compound & symmetry & functional & hole effective mass (harmonic mean over directions) [mₑ] & Γ-point frequency of the computational cell's topmost phonon branch [cm⁻¹] \\
\hline
K2ZnSnTe4 & #121 & DFT (r2SCAN) & 0.627 & 200.9 \\